Calculated properties

Pd4Pt4Al (I4/mmm) by r2SCAN meta-GGA => imaginary part of the dielectric constant due to interband transitions at 0.5 eV 131, imaginary part of the dielectric constant due to interband transitions at 0.75 eV 71, imaginary part of the dielectric constant due to interband transitions at 1 eV 50, imaginary part of the dielectric constant due to interband transitions at 1.25 eV 37, imaginary part of the dielectric constant due to interband transitions at 1.5 eV 27, imaginary part of the dielectric constant due to interband transitions at 2 eV 17
Cu6Zn8Ga (R-3) by r2SCAN meta-GGA => imaginary part of the dielectric constant due to interband transitions at 0.5 eV 73, imaginary part of the dielectric constant due to interband transitions at 0.75 eV 24, imaginary part of the dielectric constant due to interband transitions at 1 eV 10, imaginary part of the dielectric constant due to interband transitions at 1.25 eV 8.4, imaginary part of the dielectric constant due to interband transitions at 1.5 eV 18, imaginary part of the dielectric constant due to interband transitions at 2 eV 15
Ti2WC3 (C2/m) by r2SCAN meta-GGA => imaginary part of the dielectric constant due to interband transitions at 0.5 eV 83, imaginary part of the dielectric constant due to interband transitions at 0.75 eV 51, imaginary part of the dielectric constant due to interband transitions at 1 eV 22, imaginary part of the dielectric constant due to interband transitions at 1.25 eV 13, imaginary part of the dielectric constant due to interband transitions at 1.5 eV 11, imaginary part of the dielectric constant due to interband transitions at 2 eV 10
La2FeGa6 (Fm-3m) by r2SCAN meta-GGA => imaginary part of the dielectric constant due to interband transitions at 0.5 eV 54, imaginary part of the dielectric constant due to interband transitions at 0.75 eV 38, imaginary part of the dielectric constant due to interband transitions at 1 eV 30, imaginary part of the dielectric constant due to interband transitions at 1.25 eV 31, imaginary part of the dielectric constant due to interband transitions at 1.5 eV 28, imaginary part of the dielectric constant due to interband transitions at 2 eV 28
ScNi2Al2 (P4/nmm) by r2SCAN meta-GGA => imaginary part of the dielectric constant due to interband transitions at 3 eV 12, imaginary part of the dielectric constant due to interband transitions at 5 eV 7.2
CaGa5 (I4/mmm) by r2SCAN meta-GGA => imaginary part of the dielectric constant due to interband transitions at 0.5 eV 19, imaginary part of the dielectric constant due to interband transitions at 0.75 eV 21, imaginary part of the dielectric constant due to interband transitions at 1 eV 27, imaginary part of the dielectric constant due to interband transitions at 1.25 eV 37, imaginary part of the dielectric constant due to interband transitions at 1.5 eV 33, imaginary part of the dielectric constant due to interband transitions at 2 eV 28
Sr2PdSn6 (P-3m1) by r2SCAN meta-GGA => imaginary part of the dielectric constant due to interband transitions at 3 eV 12, imaginary part of the dielectric constant due to interband transitions at 5 eV 5.4
V5W3 (Cmmm) by r2SCAN meta-GGA => imaginary part of the dielectric constant due to interband transitions at 3 eV 19, imaginary part of the dielectric constant due to interband transitions at 5 eV 18